First-principles data

Calculations on the complex formed by substitutional S on the N site and substitutional Mg on the Al site in wurtzite AlN (net charge 0 e) with r2SCAN yield a Bader charge on a single Al atom at 4.3 Å from the defect centre of 2.40 e.

Calculations on atomic chlorine adsorbed on ruthenium (0001) with zinc preadsorbed at 15.7 atoms/nm² (in-plane cell area 1.02 nm²) with rev-vdW-DF2 (remark: this method missed its lab check on clean surfaces) yield a ΔE_ads (negative for stable adsorption) of -3.28 eV and a shift in adsorption energy vs. the clean surface (positive if weaker) of 0.75 eV.

With HSE06, we obtain for C on Si's site next to interstitial Li in α-quartz SiO2 in P3221 (charge 0, spin 1/2, about C1 symmetry, nucleus: Li with 4 O at 1.70 to 2.26 Å, part of the defect, 2.87 Å from the atom with the most spin) an isotropic HFCC of ⁷Li of 7.17 MHz, a ⁷Li dipolar hyperfine coupling T (A∥ = a_iso + 2T) of 1.08 MHz, a ⁷Li quadrupolar coupling constant CQ of 0.27 MHz, a η_EFG of 0.66, an integrated spin magnetization in the atom's Voronoi volume of 0.009 electrons and a site-projected net spin of s character (PAW sphere) of 0.001 electrons.

With r²SCAN with half a core hole, we obtain for an O atom (neighbours Ga at 2.01 Å (which has 4 O), In at 2.17 Å (5 O), In at 2.19 Å (6 O), In at 2.22 Å (5 O); 1.63 Å from the defect) at an O vacancy (charge +2; the missing O was bonded to 4 In; nearest metals In at 2.1 Å, In at 2.2 Å, In at 2.2 Å, In at 2.2 Å and Ga at 3.4 Å) in amorphous In-Ga oxide (In:Ga = 1:1) (remark: such values missed their lab check; a learned potential made the glass) an O K-edge XAS onset shift vs. the same atom in the defect-free structure of 0.17 eV and an O K-edge absorption centroid shift relative to the same atom without the defect of -0.27 eV.

With harmonic transition-state theory on RPBE//rev-vdW-DF2, we obtain for the surface reaction CH₃CH₂I_ads → C₂H₅_ads + I_ads on Ir(111) with 2.9 × 10¹⁴ cm⁻² of preadsorbed CH₂CHCH₂ (in-plane cell area 1.03 nm²) (remark: the program warned about an electronic state; the layer rearranges into a higher form than its reference, and a lower one may exist) a log10 of the reverse reaction rate per site in s⁻¹ at unit coverages and 300 °C of 1.1.

With r2SCAN, we obtain for a Ga atom (bonded to 4 O; 3.55 Å from the defect) at an O vacancy (charge 0; the missing O was bonded to 1 In, 1 Ga and 1 Zn; nearest metals Ga at 1.7 Å, Zn at 1.7 Å, In at 2.9 Å, Ga at 3.1 Å and Ga at 3.2 Å) in amorphous phase of In-Ga-Zn-O with 1:2:1 cation stoichiometry (remark: not checked against measurements; a learned potential made the glass; includes a lasting rearrangement of the glass; with the core hole its sign may differ) a Ga 1s XPS binding energy shift (initial-state approximation) referenced to the mean of all Ga sites in the defect-free film of 0.03 eV and an initial-state Ga 1s core-level shift (CLS) from the same atom's binding energy in the pristine structure of 0.10 eV.

With r²SCAN+rVV10, we obtain for the band of the symmetric stretch of H bonded to Hf and Si (mixed with the antisymmetric stretch of H bonded to Hf and Si; 2 modes per cell) at the reacting site after the step O-H* + SiH3(NSi2H6) → O-SiH3* + disilazane on hydroxylated monoclinic HfO2(-111), with 2.3 terminal OH and 2.3 bridging OH per nm² (1.3 nm² cell) (remark: such values missed their lab check in r2SCAN+rVV10; the product may have lower forms) a lower end of the band's harmonic frequency range of 1324 cm⁻¹ and a harmonic vibrational frequency of the band's highest mode of 1352 cm⁻¹.

Calculations on the surface reaction CCHCHCHO_ads → CHCHCHC_ads + O_ads on single-crystal Pt(111) with rev-vdW-DF2 yield a dTS(C-O), breaking bond of 2.26 angstrom, an absolute value of the transition-state imaginary frequency, frozen slab of 256 cm⁻¹, a transition-state net Bader charge of the adsorbate of -0.70 e and a zero-point energy contribution to the forward activation barrier of -0.05 eV.

Calculations on the first transition state in the aqueous oxidation of the Si-C bond of Si(OH)F2-CH2SiH3 (a cluster model of SiC or SiCO) by H2O2 with F⁻ (3 further explicit waters, etchant at 1 mol/L, its parts already together, multistep oxidation; at this point: Si-F forms) with ωB97M-V/SMD//B3LYP-D4 yield a Wiberg bond index of the Si–C bond to the leaving group of 0.80, an IAO partial charge of the central Si of 1.91 e, an IAO charge on the leaving C of -1.14 e and a Si-F Wiberg bond order (forming bond) of 0.16.

With r²SCAN+rVV10//rev-vdW-DF2, we obtain for SiH4 adsorbed on Si-terminated PtSi(011) (axes b < a < c) precovered with 3.8 CH2CHCH2 per nm² (in-plane cell area 1.58 nm²) (remark: the same calculation in rev-vdW-DF2 missed its lab check on clean surfaces) a ΔE_ads (negative for stable adsorption) of -0.28 eV and a shift in adsorption energy vs. the clean surface (positive if weaker) of -0.04 eV.

With PBEsol, we obtain for randomly distributed As_Rh substitutional defects in Rh in Fm3̄m (defect-to-lattice-site ratio 12.0:100) a D_calc of 12.1 g/cc and a volumetric strain with respect to the ideal crystal with an equal number of sites (error bar of at least 0.5 percentage points) of 1.5 %.

With r²SCAN on HSE06 geometries, we obtain for the complex formed by substitutional Sc on the Zr site and substitutional Cl on the O site in monoclinic O₂Zr in P2₁/c (charge -1, spin 1/2, on the O site with 3 Zr at a mean 2.09 Å, about C1 symmetry, nucleus: Zr with 7 O at 2.05 to 2.30 Å, 5.6 Å from the atom with the most spin) an integrated spin magnetization in the atom's Voronoi volume of 0.007 electrons.